Simulation summary

| Formula | Space group | System | Functional | Remark | Result | experiment |
|---|---|---|---|---|---|---|
| CdAl$_4$ | R$\bar{3}$m, #166 | - | SevenNet-0 (machine-learned potential) | - | lowest optical-branch frequency at the BZ center (negative for an imaginary mode) 26.35 cm⁻¹ | - |
| ZrWN$_2$ | P$\bar{6}$, #174 | bismuth atom occupying a zirconium lattice site (3-fold site), with 11.1% bismuth | r2SCAN+rVV10 | - | average DOS within approximately ±0.4 eV of the Fermi level 0.152 states/eV per atom | - |
| L12 FeNi$_3$ | - | - | PBEsol | - | average DOS within approximately ±0.2 eV of the Fermi level 0.757 states/eV per atom; spin polarization near E$_F$ -58.88 %; max. atomic spin moment m$_s$ 2.828 Bohr magnetons | ordered moment 3.1 μB (single crystal, for Fe, 300 K, atomically ordered, neutron scattering) |
| IrO2 | P42/mnm | neutral O vacancy, 24-atom cell | LDA | - | average DOS within approximately ±0.4 eV of the Fermi level 0.483 states/eV per atom | - |
| villiaumite (sodium fluoride) | - | (0 0 1) facet, film 11.4 angstroms in thickness | RPBE | - | theoretical band-gap energy 5.81 eV | bulk NaF (Fm-3m): band gap 11.9 eV |
| Si$_4$Sn$_3$Ge | P$\bar{4}$3m, #215 | antimony atom occupying a tin lattice site, with 16.7% antimony | r2SCAN | - | average DOS within approximately ±0.4 eV of the Fermi level 0.244 states/eV per atom | - |
| InGa$_2$PAs$_2$ | P3m1, #156 | (11$\bar{2}$0) facet, film 6.1 angstroms in thickness | PET-OMAD-S+D3(BJ) (machine-learned potential) | - | surface energy 0.89 J/m2 | - |
| PbHgSe2 | R3m | sheet, 3 layers | r2SCAN+D3(BJ) | - | average nearest-neighbour interatomic distance 2.705 Å; height difference Δz between the highest and lowest atoms 21.31 Å; mean interlayer distance 8.095 Å | - |
| γ-stannous fluoride | P4$_1$2$_1$2, #92 | (0 0 1) facet, film 6.1 angstroms in thickness | HSE06 | - | theoretical minimum direct band gap 4.224 eV | - |
| tantalum diselenide (TaSe$_2$) | P6$_3$/mmc, #194 | 2D form, number of layers: 4 | LDA | - | average DOS within approximately ±0.2 eV of the Fermi level 0.781 states/eV per atom | - |
| SnSiS$_2$Se$_2$ | C2, #5 | neutral sulfur vacancy, +3% biaxial strain in the (001) plane ({110} in the parent tetragonal cell), 30-atom supercell, referenced to the pure elements | PBEsol+D3(BJ) | doubtful: it includes the strain energy of another functional's geometry | ΔE$_f$ 2.00 eV | - |
| ZrSeTe | P3m1 | sheet, 2 layers | rev-vdW-DF2 | - | average DOS within approximately ±0.2 eV of the Fermi level 0.257 states/eV per atom | - |
| In$_2$PSb | R3m, #160 | (11$\bar{2}$0) facet, film 8.9 angstroms in thickness | revPBE+D3(BJ) | - | E$_{vac}$ − E$_{CBM}$ 3.87 eV | - |
| B2NP | R3m | (11-20) surface, 10.1 Å film | LDA | - | work function 5.02 eV | - |
| MgSnAs$_2$ | R3m, #160 | neutral magnesium vacancy, cell size N$_{atoms}$ = 28 | PBE | - | average outward movement of the atoms coordinating the defect site -0.384 Å; largest displacement of a host atom 0.470 Å | - |
| V2CSi | R-3m | (11-20) surface, 7.2 Å film | r2SCAN | - | average nearest-neighbour interatomic distance 2.106 Å; geometric slab thickness excluding atomic radii 5.963 Å; shortest interatomic distance d$_{min}$ 1.936 Å | - |
| CrMoO$_6$ | P2$_1$/m, #11 | - | rev-vdW-DF2 | - | volume 12.3 A^3/atom | - |
| WMoSe$_4$ | P$\bar{3}$m1, #164 | bismuth atom occupying a selenium lattice site (site 2 of 4), 1 of 24 replaced | PBE+D3(BJ) | doubtful | total spin magnetic moment of the cell 0.500 Bohr magnetons; max. atomic spin moment m$_s$ 0.078 Bohr magnetons | - |
| NaLuO$_2$ | I4$_1$/amd, #141 | (0 0 1) facet, film 10.1 angstroms in thickness | PBE | - | average nearest-neighbour interatomic distance 2.206 Å; geometric slab thickness excluding atomic radii 8.190 Å; shortest interatomic distance d$_{min}$ 2.100 Å | - |
| alpha-tungsten disilicide | - | - | PBE | - | lattice parameter a 3.229 Å; cell parameter along the c axis 7.869 Å | a = 3.212, c = 7.835 Å (MoSi2 type) |
| WMoC$_2$ | Pmm2, #25 | neutral carbon vacancy (next to 4 Mo and 2 W), cell size N$_{atoms}$ = 32 | PBEsol | - | average outward movement of the atoms coordinating the defect site 0.017 Å; largest displacement of a host atom 0.028 Å | - |
| Hf$_3$ZrN$_4$ | P4/mmm, #123 | neutral nitrogen vacancy (next to 5 Hf and 1 Zr), 32-atom host supercell, chemical potentials taken from the elemental phases | r2SCAN | - | ΔE$_f$ 3.57 eV | - |
| W2Ta | P-3m1 | (10-10) surface, 11.8 Å film | PBEsol | - | average DOS within approximately ±0.2 eV of the Fermi level 0.682 states/eV per atom | - |
| GaAlNP | Pmm2, #25 | neutral phosphorus vacancy, 32-atom host supercell, chemical potentials taken from the elemental phases | PBE | doubtful: it includes the strain energy of another functional's geometry | ΔE$_f$ 0.82 eV | - |